When β-GaSe in No. 194 (carriers: holes) is calculated with PBEsol, with the gap widened to HSE06's, the electronic part of the relative permittivity after widening the bandgap to that of HSE06 is 6.6 and the static dielectric constant with the band gap corrected to the HSE06 value is 8.8.
We ran phonons alone in r2SCAN, at 300 K on orthorhombic Sc$_{3}$SiS$_{2}$ in No. 71 (spin-orbit: if heavy) and found that its resistivity due to electron-phonon scattering at 300 K is 17.29 micro-ohm cm and its electron mean free path λ at 300 K (r2SCAN, with any SOC correction) is 11.1 nm.